Computed values

r²SCAN run on AcIn(PO₄)₂ [P3̄] finished: formation energy per atom = -2.76 eV per atom
r²SCAN run on RuBiSb [P2₁/c] finished: shortest Ru–Sb bond length = 2.64 angstrom, shortest Ru–Bi bond length = 2.74 angstrom
r2SCAN+rVV10 run on La₄S₃ [R3̄m] finished: reflectance dip wavelength = 490 nm, reflectivity at the dip = 22 %
r2SCAN+rVV10 run on Tl₃Sr₂PaS₆ [C2/m] finished: cell volume per atom = 28.0 A^3/atom
r²SCAN run on Zr₃Zn₄Sn₂ [C2/m] finished: interband imaginary permittivity ε″ at 3 eV = 17, interband imaginary permittivity ε″ at 5 eV = 12
r²SCAN run on Cu₃Zn₅ [Cmmm] finished: maximum ρλ over the transport axes = 8.95 ×10⁻¹⁶ Ω m²
r²SCAN run on Zr₄Se₅S [C2/m] finished: shortest Zr–S bond length = 2.52 angstrom, shortest Zr–Se bond length = 2.67 angstrom
r²SCAN run on Sc₃Au₄Zn₂ [C2/m] finished: average Bader charge of Sc = 1.67 e, average Bader charge of Au = -1.29 e, average Bader charge of Zn = 0.08 e